With r²SCAN+rVV10, we obtain for $\mathrm{Cu_{Fe}}$ in Co2 Fe1 [P$\bar{3}$m1, trigonal] (site fraction 1/12) (remark: doubtful: it includes the strain energy of another functional's geometry) a substitutional energy of 0.75 eV. With r2SCAN meta-GGA, we obtain for $\mathrm{Bi_{Cu}}$ in Cu1 La1 O3 [R$\bar{3}$c, rhombohedral] (site fraction 1/8) (remark: doubtful) a substitutional energy of -0.05 eV.